According to HSEsol, Mg3CdS4 (R-3m) has a computed band gap Eg of 2.83 eV.